Simulation summary

We ran r2SCAN+rVV10 on (Ca, Nb)-codoped w-GaN with Ca on 16.7% and Nb on 8.33% of cation sites (zero stress, one Ga$_{36}$Ca$_8$Nb$_4$N$_{48}$ special quasirandom structure (SQS)) and found that its effective coordination of N atoms is 3.6 and its d$_{mean}$(N), bond length is 1.972 Å. We ran r2SCAN+rVV10 on B-substituted wurtzite Al$_{0.67}$Sc$_{0.33}$N (8.33% cation-site substitution) ((0001) thin film under +1% biaxial strain, one quasirandom Al$_{28}$Sc$_{16}$B$_4$N$_{48}$ supercell, monodomain state) and found that its clamped-ion contribution to the piezoelectric constant e33 is -0.37 C/m², its internal-strain contribution to the piezoelectric constant e33 is 2.97 C/m² and its C33 (clamped-ion) is 363 GPa. We ran r2SCAN+rVV10 on HfI$_4$ adsorbate on a clean RuO$_2$(110) substrate (not dissociated, surface concentration 0.85E14 cm-2) (remark: the slab's magnetism is unchecked; the slab's magnetism is probably much exaggerated; at best metastable, as a reacted form is lower in r2SCAN+rVV10) and found that its Bader charge on the adsorbate (net, positive for electron loss) is 0.58 e, its adsorption-induced work function change is 0.94 eV and its adsorbate spin magnetic moment from Hirshfeld partitioning (absolute value) is 0.05 μ_B. When a vacuum-separated Hf$_{0.5}$Zr$_{0.5}$O$_2$ (011) slab containing 8 cation planes and constructed from the non-centrosymmetric orthorhombic structure (space group Pca2_1) (polar axis c, Hf and Zr in alternate planes, at -3% biaxial strain, bare, faces named by its polarization as cut) is calculated with r2SCAN+rVV10 (remark: not checked against measurements; the film left that phase as it relaxed, and what it became depends on the search), the out-of-plane distance between metal-ion layers 7 and 8, numbered from the positively poled face is 1.231 Å. We ran r2SCAN+rVV10 on AbA-BcB-AbA-stacked 3-layer WSe$_2$ (bottom-up stacking notation, uppercase anions, clamped-ion calculation in an external out-of-plane field D/ε0 (up is positive), top-minus-bottom vacuum potential difference with the external ramp removed) (remark: not checked against measurements) and found that its step in electrostatic potential at an applied E-field of -2 V nm⁻¹ is -3328.0 mV, its step in electrostatic potential at an applied E-field of -1 V nm⁻¹ is -1663.5 mV, its step in electrostatic potential at an applied E-field of -0.4 V nm⁻¹ is -665.4 mV, its step in electrostatic potential at an applied E-field of 0 V nm⁻¹ is 0.0 mV, its step in electrostatic potential at an applied E-field of 0.4 V nm⁻¹ is 665.4 mV and its step in electrostatic potential at an applied E-field of 1 V nm⁻¹ is 1663.5 mV. We ran ωB97M-V//ωB97X-D3(BJ) on gaseous Sn(OtBu)⁻ (anion of: (tert-butoxo)tin) and found that its spin multiplicity of the ground state is 3. We ran rev-vdW-DF2 on interstitial F at the coincidence interface of Pnma NiSi(010) with two sheets of graphene (one solute atom per 1.13 nm², matched at 4:21 surface cells, rotated by 12.6°, graphene strained by 2.4% and 1%) (remark: not checked against measurements; an idealized interface, with no sites tried inside the graphene) and found that its E$_{seg}$ at the most stable site, relative to a bulk NiSi interstitial site (negative = bound) is -4.56 eV. When the reaction Si-N + H2O → Si-OH + H-N of one molecule with one Si-N bond in Hf$_2$Si$_2$O$_5$N$_2$ in non-crystalline form (at one 1.69 Å bond picked as typical, with the attacked Si bonded to 2 O and 2 N, and the leaving N to 3 Si at angles of 120° and 151° to the bond, at the transition state) is calculated with r2SCAN+rVV10 (remark: a learned potential made the glass; other bonds change too; the attacked bond doesn't fully break), the partial-Hessian imaginary frequency (remaining host atoms fixed) is 885 1/cm, the r(Si_attacked–N_leaving) is 1.78 Å, the Si–O distance (attacked atom to the molecule's O) is 1.88 Å, the interatomic distance between the reacting molecule's O and the migrating H is 1.35 Å and the distance between the leaving N and the transferred H is 1.19 Å. We ran r2SCAN ΔSCF on r2SCAN+rVV10 geometries on an O atom (bonded to Ru, and to Si of the surface; one of 3 alike) of intact adsorbed RuO4 on clean NiSi(010) slab (Miller indices referred to the Pnma cell with b shortest) (0.89 nm⁻² coverage) (remark: its lab check passed, but had no case like this; the thin slab distorts; the surface is metastable, as it has a lower form; partly dissociated, with a bond stretched by over 18%; at best metastable, as a reacted form is lower) and found that its Fermi-referenced O 1s XPS binding energy calibrated to a single measured peak is 529.20 eV. We ran detailed balance with unit sticking on rev-vdW-DF2 on ZrBr3 adsorbed on Si-terminated ZrSi2(021) (axes c < a < b) (remark: this method missed its lab check on binding energies) and found that its log10 of the thermal desorption rate constant k$_{des}$ in s⁻¹ at 200 °C is -19.8, its log10 of the thermal desorption rate constant k$_{des}$ in s⁻¹ at 300 °C is -13.2 and its log10 of the thermal desorption rate constant k$_{des}$ in s⁻¹ at 400 °C is -8.6. We ran hybrid DFT (HSE06) on the v$_{N}$-B$_{Si}$ associate in β-Si$_3$N$_4$ (charge +1, spin 1/2, on the N site with 3 Si at a mean 1.73 Å, about Cs symmetry, nucleus: Si with 4 N at 1.72 to 1.75 Å, 2.98 Å from the atom with the most spin, mean of 2 alike) (remark: this charge is never the stable one) and found that its integrated spin magnetization in the atom's Voronoi volume is 0.004 electrons, its s contribution to the site's PAW-sphere spin magnetisation is 0.001 electrons, its p-projected spin magnetization within the atom's PAW sphere is 0.001 electrons and its atomic d spin population ρ$_d$ (PAW sphere) is 0.001 electrons. When gaseous GeHMe2Cl⁻ (doublet, anion of: chlorodimethylgermane) is calculated with ωB97X-D3(BJ) (remark: the ion is at best metastable), the E$_{ZPE}$ is 2.166 eV. When Ta-site In in amorphous Ta$_{50}$Si$_{20}$N$_{30}$ (avg. over sites) is calculated with PBEsol on r2SCAN geometries (remark: not checked against measurements; a learned potential made the glass), the substitutional energy with respect to bulk indium and bulk tantalum is 2.40 eV. When CH$_2$CHCCH adsorbed on the Al/Co termination of CoAl(110) is calculated with detailed balance with unit sticking on optB88-vdW//rev-vdW-DF2 (remark: the same calculation in rev-vdW-DF2 missed its lab check on binding energies), the log10 of the thermal desorption rate constant k$_{des}$ in s⁻¹ at 200 °C is -11.0, the log10 of the thermal desorption rate constant k$_{des}$ in s⁻¹ at 300 °C is -5.7 and the log10 of the thermal desorption rate constant k$_{des}$ in s⁻¹ at 400 °C is -2.0. We ran r2SCAN-D4/SMD//B3LYP-D4 with 12 explicit outer waters on the aqueous half-reaction [Cu(C2H3N3)(H2O)5]²⁺ + e⁻ ⇌ [Cu(C2H3N3)(H2O)2]⁺ + 3 H2O (ligand, in any protonation state: 1,2,4-triazole) (remark: the method's mean absolute error on like measurements is 0.30 V; a structure keeps a stray imaginary mode) and found that its standard redox potential (vs. SHE) is 0.19 V. We ran r2SCAN+rVV10 on rescaled r2SCAN geometries on Cl bound to the Ti vacancy in TiAl$_3$ [No. 139] (Cl coordinated by 3 Ti and 9 Al, one Al displaced from its site onto the Ti sublattice, vacancy formation energy included, Cl referenced to Cl$_2$ gas and removed Ti to elemental Ti) (remark: not checked against measurements) and found that its heat of solution without zero-point correction is 2.94 eV and its energy of solution corrected for zero-point vibrations using r2SCAN frequencies is 2.96 eV. We ran DLPNO-CCSD(T)/CBS//B3LYP-D4 plus ωB97M-V/SMD solvation with no outer waters and a literature proton hydration energy on the dissociation of aqueous [MoO$_2$(H$_2$PO$_4$)(OH)(H$_2$O)$_2$] into H⁺ and [MoO$_2$(HPO$_4$)(OH)(H$_2$O)$_2$]⁻ (ligand, in any protonation state: phosphate) (remark: the same calculation in ωB97M-V/SMD missed its lab check; the method's mean absolute error on like measurements is 4.4 log units) and found that its dissociation constant (pKa, 25 °C) is 1.4. When the H$_{i}$-v$_{Zn}$ associate in wurtzite ZnO [No. 186] (charge -1, Cs symmetry, atom: the defect's H, with 1 O as neighbours) is calculated with DFT (r2SCAN) (remark: further local modes may be missing), the largest wavenumber from the one-atom partial Hessian (rest of the lattice frozen) is 3377 1/cm, the ν̃_E (intermediate-stiffness axis, all other atoms fixed) is 847 1/cm and the lowest vibrational wavenumber from the single-atom partial Hessian (all other atoms frozen) is 843 1/cm. When an O atom (neighbours Ga at 1.85 Å (which has 4 O), Ga at 1.87 Å (4 O), Zn at 2.14 Å (3 O), Zn at 2.31 Å (4 O); 2.53 Å from the defect) at an O vacancy (charge 0; the missing O was bonded to 1 Ga and 3 Zn; nearest metals Zn at 1.4 Å, Ga at 1.6 Å, Zn at 2.0 Å, Zn at 2.0 Å and Ga at 3.1 Å) in amorphous phase of In-Ga-Zn-O with 1:3:2 cation stoichiometry is calculated with r2SCAN with a full core hole (remark: such values missed their lab check; a learned potential made the glass), the oxygen K-edge absorption threshold shift ΔE relative to the same atom in the absence of the defect is 0.24 eV and the O K-edge XAS centroid shift vs. the same atom in the defect-free structure is -0.11 eV. When the reaction MoO2Br2* → MoOBr2* + O* on Mo(110) precovered with 7.1 NH per nm² (1.12 nm² cell) is calculated with harmonic transition-state theory on rev-vdW-DF2 (remark: this method missed its lab check on clean surfaces' barriers; the layer rearranges into a higher form than its reference, and a lower one may exist; the layer has a lower arrangement that the search missed; the search may have missed a lower arrangement of the layer; may be too fast, as any rise to the separated fragments isn't counted), the log10 k$_f$(200 °C) in s⁻¹ is 8.1, the log10 k$_f$(300 °C) in s⁻¹ is 9.0 and the log10 k$_f$(400 °C) in s⁻¹ is 9.5. We ran r2SCAN+rVV10 on one He atom in Nb$_2$O$_5$ in non-crystalline form (transition-state structure in the ring of 6 Nb and 6 O forming one cell's limiting constriction, whose centre lies 1.95 Å from the nearest atom of the undistorted network, shortest contact 2.25 Å from guest He to host O) (remark: a learned potential made the glass) and found that its net Bader charge of the helium atom is -0.03 e, its largest single-atom displacement of the glass network is 0.35 Å and its strain energy of the glass network is 0.14 eV. We ran ωB97M-V//ωB97X-D3(BJ) on the gas-phase dissociation RuCp(dmpd)⁺ → RuCp⁺ + dmpd (dmpd: 2,4-dimethylpentadienyl) (remark: not checked against measurements) and found that its D(0 K) is 4.18 eV. We ran DFT (r2SCAN) on Cu (fcc) sigma-3 (112)[1-10] symmetric tilt grain boundary containing Ni (A = 0.63 nm² per solute) (remark: not checked against measurements) and found that its solute segregation energy at the fracture surface, lowest-energy site of both surfaces, relative to a substitutional site in bulk Cu (negative means attraction to the surface) is -0.01 eV. When HfCl4 adsorbed on a full inhibitor layer of (dimethylamino)trimethylsilane (bound by SiMe3(NMe2) → SiC5H14N* + ½ H2; 1.8 per nm²), less one molecule per cell, on bare platinum(111) (slab cell with a surface area of 1.67 nm²) is calculated with rev-vdW-DF2//r2SCAN+rVV10 (remark: not checked against measurements), the adsorption energy for molecular (undissociated) adsorption, negative if favorable is -2.09 eV.